First-principles data

Calculations on chalcopyrite MgP2Si (I-42d) (-0.8% uniaxial strain along [001]) with DFT-PBEsol yield a mean lateral strain ε_lat of 0.294 %.
Calculations on BeGeP2 (I-42d) (+1.5% uniaxial strain along [001]) with DFT-PBEsol yield a mean lateral strain ε_lat of -0.394 %.
With DFT-r2SCAN, we obtain for O8Si3Ti (P-4m2) (+1% uniaxial strain along [001]) a mean lateral strain ε_lat of -0.426 %.
Calculations on AlInSb2 (P-4m2) (+0.75% uniaxial strain along [001]) with DFT (LDA) yield a mean lateral strain ε_lat of -0.255 %.
Calculations on PSe (P-3m1) (+1.5% uniaxial strain along [11-20]) with PBE+D3(BJ) yield a mean lateral strain ε_lat of -0.524 %.
Calculations on Cl3CsMn (R-3m) (+1.5% uniaxial strain along [1-100]) with DFT-PBEsol (remark: not the ground state) yield a mean lateral strain ε_lat of -0.342 %.
With DFT-PBEsol, we obtain for C2MoSi (P63mc) (+2% uniaxial strain along [0001]) a mean lateral strain ε_lat of -0.486 %.
With DFT-PBE, we obtain for CN3Zr6 (R3) (+2.25% uniaxial strain along [0001]) a mean lateral strain ε_lat of -0.539 %.